Calculated properties

When a chromium dopant on an aluminum site (Cr_Al) in wurtzite AlN (space group P6_3mc) (charge +2, spin 1/2, about Cs symmetry, nucleus: Al with 4 N at 1.87 to 1.98 Å, 3.12 Å from the atom with the most spin) is calculated with r2SCAN on HSE06 geometries (remark: the isotropic part lacks core polarization), the isotropic ²⁷Al hyperfine coupling a is 4.23 MHz and the axial ²⁷Al hyperfine coupling b (A∥ = a + 2b) is 0.53 MHz.